Simulation summary

## Sr2TiSnO6 in Fm-3m
r2SCAN+SOC results
theoretical band-gap energy: 3.57 eV

## rhombohedral B₂AsSb in R3m, ε_[0001] = -2%, uniaxial
DFT (r2SCAN) results
theoretical band-gap energy: 0.87 eV